Computed values

crystal  functional  remark  result
single Co adatom on Sn-substituted Cu(100) (Sn in 1/4 of the top layer)  DFT (PBEsol)  not checked against measurements; the adatom is metastable, as it's lower once it enters or rearranges the surface; the added element's arrangement is assumed  lowest hopping diffusion barrier 0.645 eV; barrier for replacement of a surface-layer atom by the adatom (exchange process) 0.287 eV
single Mo adatom on Sb-substituted W(110) (Sb in 1/4 of the top layer)  DFT (PBEsol)  not checked against measurements; the adatom is metastable, as it's lower once it enters or rearranges the surface; it may sink or react before it hops; the added element's arrangement is assumed  lowest hopping diffusion barrier 1.080 eV; barrier for replacement of a surface-layer atom by the adatom (exchange process) 0.600 eV
a single Ir adatom on Mo(110) under 3% of biaxial tension  DFT (PBEsol)  not checked against measurements  lowest hopping diffusion barrier 0.782 eV
isolated Ir adatom on Ir(111) with in-surface Au at a concentration of 1/4 ML  r2SCAN+rVV10  not checked against measurements; the added element's arrangement is assumed  lowest hopping diffusion barrier 1.402 eV; barrier for replacement of a surface-layer atom by the adatom (exchange process) 1.353 eV
single Ru adatom on Ti-substituted Ta(110) (Ti in 1/4 of the top layer)  r2SCAN+rVV10  not checked against measurements; the slab's magnetism may be an artefact; the added element's arrangement is assumed  lowest hopping diffusion barrier 0.792 eV
N adatom on Ru(0001)  DFT (PBEsol)  the same calculation in r2SCAN+rVV10 missed its lab check on barriers  lowest hopping diffusion barrier 0.943 eV
a single Cr adatom on Si(111), with one H on each top Si atom  r2SCAN+rVV10  this method missed its lab check on barriers; may depend on the cell and k-mesh  lowest hopping diffusion barrier 0.188 eV
a single N adatom on monolayer MoS2  r2SCAN+rVV10  this method missed its lab check on barriers; the adatom is metastable, as it's lower once it enters or rearranges the surface  lowest hopping diffusion barrier 1.170 eV
single ruthenium adatom on a bare AlN(101̄0) surface  rev-vdW-DF2  the same calculation in r2SCAN+rVV10 missed its lab check on barriers; assumes that the spin changes freely along the path; functionals disagree on its spin  lowest hopping diffusion barrier 0.650 eV; hopping diffusion barrier along the second easiest direction 1.464 eV
single Ag atom adsorbed on Ag(100)  DFT (PBEsol)  the same calculation in r2SCAN+rVV10 missed its lab check on barriers  lowest hopping diffusion barrier 0.564 eV; barrier for replacement of a surface-layer atom by the adatom (exchange process) 0.753 eV
a single Mo adatom on Co(0001) with a quarter monolayer of C  RPBE  not checked against measurements; the adatom is metastable, as it's lower once it enters or rearranges the surface; it may sink or react before it hops; a lower route may have been missed; the added element's arrangement is assumed  lowest hopping diffusion barrier 1.210 eV
a single Rh adatom on Rh(111) with Zn in a quarter of its top layer  DFT (PBEsol)  not checked against measurements; the added element's arrangement is assumed  lowest hopping diffusion barrier 0.395 eV
a single Co adatom on monolayer 1T-HfS2  DFT (PBEsol)  the same calculation in r2SCAN+rVV10 missed its lab check on barriers  lowest hopping diffusion barrier 1.217 eV
single Au_ad on TiN(111) + 1 ML O (adlayer at the next N lattice positions)  r2SCAN+rVV10  this method missed its lab check on barriers; the adatom is metastable, as it's lower once it enters or rearranges the surface; an idealized termination  lowest hopping diffusion barrier 0.080 eV